Computed values

r2SCAN gives the hafnium iron platinum antimonide Hf₂FePtSb₂ in No. 122 (T/K = 600) a phonon frequency below which 50% of the heat is carried of 56 cm-1 and a phonon frequency below which 90% of the heat is carried of 126 cm-1.